Calculated properties

When AlO(OH) (phase not stated) is measured, the density is 3.01 g/cm³. According to r²SCAN, boehmite (aluminium oxide hydroxide) [Cmc2<sub>1</sub>, No. 36] has a density of 3.11 g/cm3, a signed distance to the hull of all other phases (positive above) of 6 meV/atom and an E<sub>coh</sub> per atom of 5.39 eV/atom.
According to r2SCAN+rVV10, ZrBiH [P4/nmm, No. 129] has a mean atomic volume of 17.6 Å³/atom.
At the DFT code (r2SCAN) level, ZnTe with 10% CdTe, doped with 10^16.7 cm⁻³ Cu, grown at 700 °C with anion share 1 shows a log10 of the hole concentration in cm⁻³ of 18.71, an acceptor ionization energy E<sub>A</sub> of 0.0894 eV, a compensating charge density (log10 of the value in cm⁻³) of 12.4, a log₁₀ of the solute saturation concentration in cm⁻³ of 20.36 and a chemical-potential supersaturation of -1.08 eV.
According to our DFT code (PBEsol), HfO2: monoclinic HfO2 with 1 C and 1 F added, and 3 O removed, in charge state −1, structure b2dfec has a ΔE vs. initial structure of 0.31 eV.
At the GGA-PBE level, HO–Si–Si(O)–NH2 dimers shows a strain and steric energy penalty of 0.80 eV per dimer.
According to VASP (PBEsol), Ga-doped 4H-SiC (10^17 cm⁻³) grown at 1425 °C with an anion share of 0.8 (remark: an upper limit) has a compensating charge density (log10 of the value in cm⁻³) of 12.
At the r2SCAN+rVV10 level, Hg<sub>3</sub>SiO<sub>5</sub> [P-1, No. 2] shows a mean atomic volume of 15.6 Å³/atom.
At the r²SCAN level, Li<sub>3</sub>AgCl<sub>4</sub> [R3m, No. 160] shows a calculated electronic band gap of 4.27 eV.
At the DFT code (PBEsol) level, Si: silicon with 1 F and 2 Si added, structure b1df8e shows a ΔE vs. initial structure of 0.76 eV.
At the VASP (PBEsol) level, Zn-doped CuGaSe<sub>2</sub> (10^15 cm⁻³) grown at 950 °C with an anion share of 1 and a Cu share of 0.9 shows an acceptor ionization energy E<sub>A</sub> of 0.0408 eV and a chemical-potential supersaturation of -1.71 eV.
According to r²SCAN, lithium magnesium germanate (Li<sub>2</sub>MgGeO<sub>4</sub>) [P4<sub>1</sub>22, No. 91] has a net magnetic moment μ of 0.00 Bohr magnetons per atom.
According to our DFT code (LDA), TiN/1.9 nm HfO<sub>2</sub>/0.7 nm SiO<sub>2</sub> gate stack (oxygen plane: 3 N, contact plane: 4 Ga, 2nd plane: 1 O) has a threshold voltage (Vt) of -0.751 V, a log10 of the gate leakage current density of 0.357 A/cm², a metal gate EWF of 3.45 eV and an interfacial work of separation of 5.44 J m⁻².
At the r²SCAN level, the (100) surface of CaPtSi3 [I4mm] shows a γ<sub>surf</sub> of 0.99 J m⁻².
According to r2SCAN+rVV10, CsSiN<sub>2</sub>H [Cmcm, No. 63] has a ΔH<sub>f</sub> of -0.80 eV/atom.
According to PBEsol rigid separation, HfN/HfO<sub>2</sub>/SiO<sub>2</sub> (t_HfO<sub>2</sub> = 2.1 nm, t_SiO<sub>2</sub> = 0.5 nm, 2 C + 1 N in the O plane) has an interfacial work of separation of 8.71 J m⁻².
At the VASP (HSE06) level, the 1:1:1 Cl/H/SiH<sub>3</sub>-terminated Si(111) surface (ε = −2%) shows an IE of 5.16 eV and an electron affinity (EA) of 4.21 eV.